First-principles data

compound	case	functional	remark	reaction energy for dissociation at 0 K [eV]
breakup of the free negative ion SbOCl⁻ into SbCl and O⁻ fragments	-	ωB97M-V//ωB97X-D3(BJ)	not checked against measurements	4.84
Co(CO)₂ + SiCl₃⁺ product channel in the gas-phase dissociation of Co(SiCl₃)(CO)₂⁺	-	ωB97M-V//ωB97X-D3(BJ)	not checked against measurements; the double hybrid and the other functionals disagree	2.89
gas-phase dissociation SbMe2(SMe)⁺ → SbMe2 + SMe⁺	-	ωB97M-V//ωB97X-D3(BJ)	not checked against measurements	3.81
reaction MoO₂F₂⁺(g) → MoO₂F(g) + F⁺(g)	-	ωB97M-V//ωB97X-D3(BJ)	not checked against measurements	10.88
gas-phase dissociation PdCl2(PMe3)⁻ → PdCl(PMe3)⁻ + Cl	-	ωB97M-V//ωB97X-D3(BJ)	not checked against measurements	3.09
the gas-phase dissociation Ta(NH2)5⁻ → Ta(NH2)4⁻ + NH2	-	ωB97M-V//ωB97X-D3(BJ)	not checked against measurements	3.84
reaction SnHF⁺(g) → SnH(g) + F⁺(g)	-	ωB97M-V//ωB97X-D3(BJ)	not checked against measurements	12.98
the gas-phase dissociation TaCl2(OH)⁻ → TaCl2⁻ + OH	-	ωB97M-V//ωB97X-D3(BJ)	not checked against measurements; a ground state's spin is unsure	4.74
gas-phase dissociation CH2FCH2⁻ (in loosely held pieces) → CH2F + CH2⁻	parent molecule: 2-fluoroethyl radical	ωB97M-V//ωB97X-D3(BJ)	not checked against measurements	5.45
the gas-phase dissociation ZnCl(dmp)⁺ → ZnCl⁺ + dmp	dmp: 3-dimethylaminopropyl	ωB97M-V//ωB97X-D3(BJ)	not checked against measurements	4.51
gas-phase fragmentation [Cu(NH₃)]⁺ → Cu⁺ + NH₃	-	ωB97M-V//ωB97X-D3(BJ)	not checked against measurements	2.53
the gas-phase dissociation InCl(OiPr)⁻ → In(OiPr) + Cl⁻	-	ωB97M-V//ωB97X-D3(BJ)	not checked against measurements	1.47
reaction SiFBrI⁺(g) → SiFI(g) + Br⁺(g)	-	ωB97M-V//ωB97X-D3(BJ)	not checked against measurements	6.00
gas-phase dissociation GaCl(NEtMe)⁺ → Ga(NEtMe) + Cl⁺	-	ωB97M-V//ωB97X-D3(BJ)	not checked against measurements; the ion is at best metastable	8.50
reaction PBr₂⁺(g) → PBr(g) + Br⁺(g)	-	ωB97M-V//ωB97X-D3(BJ)	not checked against measurements	6.01
gas-phase dissociation SiH2(tBu)⁺ → SiH(tBu) + H⁺	-	ωB97M-V//ωB97X-D3(BJ)	not checked against measurements	9.47
gas-phase dissociation C2HF5⁻ (much stretched) → CHF2CF2 + F⁻	parent molecule: pentafluoroethane	ωB97M-V//ωB97X-D3(BJ)	not checked against measurements; the ion is at best metastable	1.24
Cl⁺ loss from the rearranged gas-phase SnOCl⁺ ion to give SnO	-	ωB97M-V//ωB97X-D3(BJ)	not checked against measurements; unsure, as CCSD(T) disagrees	6.34
gas-phase dissociation HfCp(OMe)3⁻ → HfCp(OMe)2⁻ + OCH3	-	ωB97M-V//ωB97X-D3(BJ)	not checked against measurements; the ion is at best metastable	4.04
gas-phase dissociation AlMe2(CH2tBu)⁺ → AlMe(CH2tBu)⁺ + CH3	-	ωB97M-V//ωB97X-D3(BJ)	not checked against measurements	1.03
the gas-phase dissociation 2-C5F8⁺ → CF3CCCF2 + CF3⁺	parent molecule: octafluoro-2-pentyne	ωB97M-V//ωB97X-D3(BJ)	not checked against measurements	0.86
gas-phase dissociation WCp(NO)⁺ → W(NO) + Cp⁺	-	ωB97M-V//ωB97X-D3(BJ)	not checked against measurements; spin-contaminated; a ground state's spin is unsure	6.12
gas-phase dissociation InMe(NEtMe)⁺ → InMe⁺ + NEtMe	-	ωB97M-V//ωB97X-D3(BJ)	not checked against measurements	2.55
gas-phase dissociation SnF4(NCMe)⁺ (rearranged) → SnF4⁺ + MeCN	NCMe: acetonitrile	ωB97M-V//ωB97X-D3(BJ)	not checked against measurements	3.85